{"compound": "Sc2Cr2CSi2", "space_group": "No. 12", "system": "12 GPa", "method": "SCAN+rVV10", "electronic density of states near the Fermi level (within about 0.2 eV) [states/eV per atom]": 0.313}
{"compound": "BaCoZnAl", "space_group": "R3m", "system": "+3% biaxial strain in the (11-20) plane", "method": "OFR2", "electronic density of states near the Fermi level (within about 0.2 eV) [states/eV per atom]": 0.814, "average Fermi velocity [10⁵ m/s]": 3.088}
{"compound": "W2Mo2CrC5", "space_group": "No. 38", "system": "-4.5% equibiaxial strain in (001)", "method": "r2SCAN-L", "electronic density of states near the Fermi level (within about 0.2 eV) [states/eV per atom]": 0.196}
{"compound": "WIr3", "space_group": "No. 221", "method": "LAK", "electronic density of states near the Fermi level (within about 0.2 eV) [states/eV per atom]": 0.658, "average Fermi velocity [10⁵ m/s]": 4.696}
{"compound": "ReSSe", "space_group": "No. 8", "method": "r2SCAN+D3(BJ)", "electronic density of states near the Fermi level (within about 0.2 eV) [states/eV per atom]": 0.357}
{"compound": "La2Ni2Au", "space_group": "No. 65", "system": "under biaxial strain of -2.4% in the (001) plane, other dimensions fixed", "method": "vdW-DF-C09", "electronic density of states near the Fermi level (within about 0.2 eV) [states/eV per atom]": 0.765}
{"compound": "ZrTaMo4", "space_group": "No. 65", "system": "shear strain of +2.4% between the [010] and [001] directions", "method": "MVS", "electronic density of states near the Fermi level (within about 0.2 eV) [states/eV per atom]": 0.513}
{"compound": "V4IrNi3", "space_group": "No. 166", "method": "r²SCAN", "remark": "doubtful", "electronic density of states near the Fermi level (within about 0.2 eV) [states/eV per atom]": 0.831, "spin polarization P close to the Fermi level [%]": -23.56, "maximum spin magnetic moment on a single atom [Bohr magnetons]": 1.389}
{"compound": "La2GaAl2Pb", "space_group": "No. 187", "method": "HSEsol", "electronic density of states near the Fermi level (within about 0.2 eV) [states/eV per atom]": 0.345}
{"compound": "VCrO2", "space_group": "No. 166", "method": "r²SCAN", "remark": "not the ground state; doubtful: it relaxed to a cell whose proportions differ from the given one's by over 8%", "electronic density of states near the Fermi level (within about 0.2 eV) [states/eV per atom]": 0.384, "average Fermi velocity [10⁵ m/s]": 2.729, "spin polarization P close to the Fermi level [%]": 31.56, "maximum spin magnetic moment on a single atom [Bohr magnetons]": 3.659}
{"compound": "Co2AlSi2", "space_group": "P-3m1", "system": "+1.12% shear strain between [1-100] and [11-20]", "method": "GGA-PBEsol", "electronic density of states near the Fermi level (within about 0.2 eV) [states/eV per atom]": 0.294, "energy difference ΔE with respect to the unstrained lattice [meV atom⁻¹]": 0.548, "shearing stress (τ) [GPa]": 1.302}
{"compound": "ordered Nb2W2.5Mo0.5", "space_group": "No. 123", "system": "under uniaxial strain of -2.4% in the [100] direction", "method": "GGA-PBEsol", "electronic density of states near the Fermi level (within about 0.2 eV) [states/eV per atom]": 0.503, "energy difference ΔE with respect to the unstrained lattice [meV atom⁻¹]": 11.15, "applied uniaxial stress (σ > 0 for tension) [GPa]": -8.953}
{"compound": "FeIr3Ga2", "space_group": "No. 123", "system": "+1% equibiaxial strain in (110)", "method": "r²SCAN", "electronic density of states near the Fermi level (within about 0.2 eV) [states/eV per atom]": 0.291, "spin polarization P close to the Fermi level [%]": -33.27, "maximum spin magnetic moment on a single atom [Bohr magnetons]": 3.357}
{"compound": "NdNiAl2", "space_group": "No. 63", "system": "under uniaxial strain of -1% in the [001] direction", "method": "GGA-PBEsol", "remark": "doubtful: the run may have ended in a false, metastable or unconverged electronic or spin state", "electronic density of states near the Fermi level (within about 0.2 eV) [states/eV per atom]": 2.164, "spin polarization P close to the Fermi level [%]": 71.14, "maximum spin magnetic moment on a single atom [Bohr magnetons]": 3.112}
{"compound": "Cu2NiSn", "space_group": "No. 160", "system": "2.5 GPa", "method": "LDA", "electronic density of states near the Fermi level (within about 0.2 eV) [states/eV per atom]": 0.415}
{"compound": "V5Mo4", "space_group": "No. 164", "method": "HSE06", "electronic density of states near the Fermi level (within about 0.2 eV) [states/eV per atom]": 0.717}
{"compound": "NiTlSe", "space_group": "No. 12", "method": "OFR2", "electronic density of states near the Fermi level (within about 0.2 eV) [states/eV per atom]": 0.303}
{"compound": "LaPtAuPb2", "space_group": "No. 129", "method": "LDA", "electronic density of states near the Fermi level (within about 0.2 eV) [states/eV per atom]": 0.438}
{"compound": "Ba2CaOsO6", "space_group": "No. 87", "method": "AM05", "remark": "not the ground state; doubtful: the smearing may have much effect on the result", "electronic density of states near the Fermi level (within about 0.2 eV) [states/eV per atom]": 0.648, "spin polarization P close to the Fermi level [%]": 24.60, "maximum spin magnetic moment on a single atom [Bohr magnetons]": 0.488}
{"compound": "ZrGe", "space_group": "No. 194", "system": "initial structure: wurtzite", "method": "LAK", "electronic density of states near the Fermi level (within about 0.2 eV) [states/eV per atom]": 0.175}
{"compound": "MoCo4Pt", "space_group": "No. 216", "method": "LDA", "electronic density of states near the Fermi level (within about 0.2 eV) [states/eV per atom]": 1.531, "spin polarization P close to the Fermi level [%]": -55.50, "maximum spin magnetic moment on a single atom [Bohr magnetons]": 0.654}
{"compound": "NbNi3", "space_group": "Pmmn", "method": "HSE06", "electronic density of states near the Fermi level (within about 0.2 eV) [states/eV per atom]": 0.397}
{"compound": "BaAu2AlGa", "space_group": "Pmm2", "system": "+1.2% shear strain between [010] and [001]", "method": "GGA-PBEsol", "electronic density of states near the Fermi level (within about 0.2 eV) [states/eV per atom]": 0.580, "energy difference ΔE with respect to the unstrained lattice [meV atom⁻¹]": 0.235, "shearing stress (τ) [GPa]": 0.285}
{"compound": "Ni5Cu2Sn", "space_group": "I4/mmm", "method": "PBEsol+SOC", "electronic density of states near the Fermi level (within about 0.2 eV) [states/eV per atom]": 0.926}